HSEsol gives Bi substituting for Ge (4-fold site) in Y2Pd4GaGe3 [C222] (1 in 9) a density of states within about 0.4 eV of the Fermi energy of 0.390 states/eV per atom.

r2SCAN predicts that tantalum substituting for zirconium (TaZr) (8-fold site) in D88 Zr$_{5}$Si$_{3}$ (1 out of 20) has a density of states within about 0.4 eV of the Fermi energy of 0.481 states/eV per atom.

PBEsol predicts that a neutral palladium vacancy defect (VPd) in ZrPdSb [Pnma] (cell size N$_{atoms}$ = 24) has a density of states within about 0.4 eV of the Fermi energy of 0.523 states/eV per atom.

r2SCAN predicts that C14 YOs2 [P63/mmc] has a density of states within about 0.4 eV of the Fermi energy of 0.871 states/eV per atom.

rMS-RPBEl predicts that Ti$_{2}$FeAl$_{3}$ [P6$_{3}$/mmc] has a density of states within about 0.4 eV of the Fermi energy of 0.827 states/eV per atom, a spin polarization near the Fermi level of 6.93 % and a maximum site-projected spin moment of 1.192 μ_B.

HSE12 gives a neutral hafnium vacancy defect (VHf) in Ca$_{2}$HfIr$_{3}$ [P6$_{3}$/mmc] (cell size N$_{atoms}$ = 36) a density of states within about 0.4 eV of the Fermi energy of 0.399 states/eV per atom.

optB88-vdW predicts that TaNb$_{2}$WS$_{8}$ [P$\bar{6}$m2] has a density of states within about 0.4 eV of the Fermi energy of 0.530 states/eV per atom.

BLYP gives tungsten substituting for vanadium ($\mathrm{W_{V}}$) in V$_{2}$MoIr [Fm$\bar{3}$m] (1 out of 16) a density of states within about 0.4 eV of the Fermi energy of 1.251 states/eV per atom.

TM predicts that BaY2S3 [C2/m] has a density of states within about 0.4 eV of the Fermi energy of 0.390 states/eV per atom.

HSE12s predicts that aluminum substituting for indium (AlIn) in indium monotelluride (InTe) [Fm$\bar{3}$m] (1 out of 16) has a density of states within about 0.4 eV of the Fermi energy of 0.395 states/eV per atom.

r2SCAN predicts that aluminum substituting for gallium (AlGa) in BaCaZn$_{2}$Ga$_{2}$ [P$\bar{3}$m1] (1 out of 8) has a density of states within about 0.4 eV of the Fermi energy of 0.451 states/eV per atom.

PBEsol predicts that Sc$_{2}$GeTe [R3m] has a density of states within about 0.4 eV of the Fermi energy of 0.407 states/eV per atom.

PBEsol gives Hf$_{3}$Ti$_{3}$C$_{2}$N$_{4}$ [P3m1] a density of states within about 0.4 eV of the Fermi energy of 0.312 states/eV per atom.

HSE06 predicts that potassium substituting for zirconium (KZr) (6-fold site) in hexagonal zirconium monoxide (1 out of 18) has a density of states within about 0.4 eV of the Fermi energy of 0.197 states/eV per atom.

r2SCAN+rVV10 gives the neutral selenium self-interstitial ($\mathrm{Se_{i}}$) in La$_{3}$Se$_{2}$S [P$\bar{3}$m1] (cell size N$_{atoms}$ = 24) a density of states within about 0.4 eV of the Fermi energy of 0.487 states/eV per atom.

HSE06 predicts that neutral aluminum on the vanadium site ($\mathrm{Al_{V}}$) (site 1 of 2) in MgV$_{4}$AlC$_{2}$ [P$\bar{6}$m2] (cell size N$_{atoms}$ = 32) has a density of states within about 0.4 eV of the Fermi energy of 0.422 states/eV per atom.

BEEF-vdW predicts that neutral tin on the rhodium site (SnRh) in RuRhZnSn [F$\bar{4}$3m] (cell size N$_{atoms}$ = 32) has a density of states within about 0.4 eV of the Fermi energy of 0.359 states/eV per atom.

HSE06 gives lead substituting for silver (PbAg) (site 1 of 3) in Sr$_{2}$Ag$_{4}$SnGe$_{3}$ [C222] (1 out of 12) a density of states within about 0.4 eV of the Fermi energy of 0.313 states/eV per atom.

HSE06 gives rhenium substituting for manganese (ReMn) in MnAl$_{6}$ [Cmcm] (1 out of 4) a density of states within about 0.4 eV of the Fermi energy of 0.209 states/eV per atom.

HSE06 gives a neutral interstitial carbon atom ($\mathrm{C_{i}}$) in MoPt$_{2}$SiGe$_{2}$ [Pmc2$_{1}$] (cell size N$_{atoms}$ = 24) a density of states within about 0.4 eV of the Fermi energy of 0.215 states/eV per atom.

TM predicts that Cr$_{2}$TiHf$_{2}$N$_{5}$ [R$\bar{3}$m] has a density of states within about 0.4 eV of the Fermi energy of 0.294 states/eV per atom, a spin polarization near the Fermi level of -11.43 % and a maximum site-projected spin moment of 2.541 μ_B.

LDA predicts that Ni8InSn2 [Immm] has a density of states within about 0.4 eV of the Fermi energy of 0.952 states/eV per atom.

r2SCAN+SOC gives a neutral zinc vacancy defect (VZn) (5-fold site) in Ca$_{2}$Zn$_{3}$Ga$_{4}$Al [P$\bar{4}$m2] (cell size N$_{atoms}$ = 40) a density of states within about 0.4 eV of the Fermi energy of 0.299 states/eV per atom.

r2SCAN predicts that yttrium substituting for hafnium (YHf) (site 1 of 2) in CaHf$_{3}$Pd$_{12}$ [P4/mmm] (1 out of 6) has a density of states within about 0.4 eV of the Fermi energy of 0.334 states/eV per atom.

PBEsol gives Pt substituting for Cu in Sc4AgCu2Zn [R-3m] (1 in 8) a density of states within about 0.4 eV of the Fermi energy of 0.868 states/eV per atom.

rVV10 gives Pt$_{2}$B [P6$_{3}$/mmc] a density of states within about 0.4 eV of the Fermi energy of 0.525 states/eV per atom.

r2SCAN gives CaScPt$_{2}$Al [I$\bar{4}$m2] a density of states within about 0.4 eV of the Fermi energy of 0.528 states/eV per atom.

LDA predicts that P substituting for C (next to 4 Ge) in Ge6Si5C3 [Cm] (1 in 6) has a density of states within about 0.4 eV of the Fermi energy of 0.126 states/eV per atom.

HSE12 predicts that TiCu$_{2}$ [P6$_{3}$/mmc] has a density of states within about 0.4 eV of the Fermi energy of 0.394 states/eV per atom, a spin polarization near the Fermi level of 1.54 % and a maximum site-projected spin moment of 1.581 μ_B.

r2SCAN predicts that platinum substituting for iridium (PtIr) in TiIrCo$_{6}$ [P4/mmm] (1 out of 4) (remark: doubtful) has a density of states within about 0.4 eV of the Fermi energy of 0.859 states/eV per atom, a spin polarization near the Fermi level of -60.46 %, a total spin moment m$_{s}$ of the cell of 38.9 μ_B and a maximum site-projected spin moment of 1.885 μ_B.

r2SCAN+rVV10 gives a neutral Ti vacancy in TiMn2Al [P4/mmm] (32-atom cell) (remark: doubtful) a density of states within about 0.4 eV of the Fermi energy of 0.628 states/eV per atom, a spin polarization near the Fermi level of -35.23 %, a total spin moment m$_{s}$ of the cell of 31.23 μ_B and a maximum site-projected spin moment of 3.022 μ_B.

mBEEF predicts that neutral Nb_In in hexagonal C2 In1 Nb4 Si1 [P-6m2, #187] (cell size N_atoms = 32) has a density of states within about 0.4 eV of the Fermi energy of 0.428 states/eV per atom.